Calculated properties

Calculations on the neutral point defect O$_\text{i}$ in AlB2-type yttrium diboride (Y-rich environment, 24 atoms per supercell) with PBEsol yield a formation energy E$_f$ of -2.27 eV.
With MACE-MPA-0 (machine-learned potential), we obtain for a neutral Ti vacancy (14-fold site) in Ti in P6/mmm (36-atom cell, from the pure elements) a formation energy E$_f$ of 2.96 eV.
Calculations on the neutral point defect v$_\text{O}$ (site 2 of 4) in monoclinic GeHf$_3$O$_8$ in C2 (24-atom simulation cell, with respect to the elemental phases) with PBE (remark: doubtful) yield a formation energy E$_f$ of 6.20 eV.
Calculations on the neutral point defect F$_\text{i}$ in orthorhombic Sn$_3$TiO$_8$ in C222 (36-atom simulation cell, with respect to the elemental phases) with LDA (remark: doubtful: it includes the strain energy of another functional's geometry) yield a formation energy E$_f$ of -0.17 eV.